{"formula": "CuPb2O2F2", "sg": "I4/mmm", "xc": "HSE", "volume [Å³/atom]": 15}